Computed values

| Crystal | Space group | Case | Functional | Remark | ²⁹Si isotropic hyperfine coupling constant [MHz] | Anisotropic ²⁹Si hyperfine constant b (A∥ = a + 2b) [MHz] |
|---|---|---|---|---|---|---|
| 4H-SiC | P63mc, #186 | Ga–Ti complex (Ga_Si–Ti_Si), 4H polytype, charge 0, spin 1/2, on the hexagonal site of Si and the quasi-cubic site of Si, about Cs symmetry, nucleus: Si with 4 C at 1.86 to 1.89 Å, 1.86 Å from the atom with the most spin, mean of 2 alike | HSE06 hybrid DFT | probably depends on the cell's size; the isotropic part lacks core polarization | 11.6 | 0.17 |
| Si | - | Au–Sn complex (Au_Si–Sn_Si), charge 0, spin 1/2, about Cs symmetry, nucleus: Si with 4 Si at 2.32 to 2.36 Å, 4.7 Å from the atom with the most spin, mean of 2 alike | r2SCAN on HSE06 geometries | the isotropic part lacks core polarization | -17.1 | -2.97 |